First-principles data

We ran r2SCAN+rVV10 on rev-vdW-DF2 geometries on an ordered monolayer of the alcohol C4H10O (R-OH → RO* + H*, R = butyl, H* on a surface anion) on clean hexagonal La<sub>2</sub>O<sub>3</sub>(0001) (molecular coverage 4.99 nm⁻², 2 per periodic cell) (remark: not checked against measurements; includes a rearrangement of the surface) and found that its grafting energy per molecule from the vapour onto the ungrafted surface (favourable when negative) is -1.62 eV.

We ran r2SCAN on amorphous SiO<sub>2</sub> with one OH group to six Si, containing one interstitial Y atom (charge +1 e, most stable site in each amorphous cell, cell-averaged) (remark: the glass is a bond-switching model) and found that its net atomic charge of Y from Bader analysis is 2.29 e and its total magnetic moment is 0.0 Bohr magnetons.

We ran r2SCAN on As<sub>i</sub> migration in rhombohedral LAO (R-3c) (path: the lowest for long-range travel, charge +3) (remark: rough, as the host's stress is far from linear; an unconfirmed saddle; not checked against measurements) and found that its lowest principal value of the elastic dipole difference, saddle point minus orientation-averaged ground state (positive = expansive) is -9.3 eV, its middle principal value of the elastic dipole difference between the transition state and the orientational average of the ground state, positive for expansion is -4.8 eV and its largest eigenvalue of ΔP<sub>ij</sub> = P<sub>ij</sub>(saddle) − ⟨P<sub>ij</sub>(ground state)⟩ averaged over orientations (positive for lattice expansion) is 12.9 eV.

We ran r2SCAN+rVV10 on rocksalt CaO with 8 Ca replaced by Zn in a supercell of 16 formula units (single quasirandom supercell with P1 symmetry at zero stress, pseudocubic axes a, b, c from shortest to longest) (remark: not checked against measurements; includes local shifts around the defects) and found that its polar displacement parallel to a averaged over calcium sites is 0.002 Å, its average polar displacement of Ca along b is 0.003 Å, its average Ca polar off-centering along c is 0.006 Å and its ionic contribution to the polarization based on formal charges is 4.3 μC cm⁻².